crystal, case, theory, remark, initial-state O 1s core-level binding energy shift relative to the O average in the defect-free film [eV], "O 1s binding energy shift in the initial-state approximation, relative to the same atom without the defect [eV]"
am-InGaZnO4, "O atom (bonded to 1 In and 3 Zn; to 1 In and 2 Zn without the defect; 2.38 Å from the defect) at an O vacancy holding two H (charge 0; as two H on metals; the missing O was bonded to 1 In, 1 Ga and 1 Zn; nearest metals Ga at 1.8 Å, Zn at 2.2 Å, In at 2.3 Å, Zn at 2.8 Å and Ga at 3.6 Å)", r2SCAN, not checked against measurements; a learned potential made the glass; includes a lasting rearrangement of the glass; with the core hole its sign may differ, 0.44, 0.75